Calculated properties

Compound; System; Theory; Remark; Surface reaction energy ΔE, each adsorbate in its own cell [eV]
dissociation of adsorbed O2 into 2 adsorbed O atoms on Ru(0001) at an O precoverage of 5.9 nm⁻²; lateral cell area: 1.02 nm²; RPBE//rev-vdW-DF2; not checked against measurements; -2.65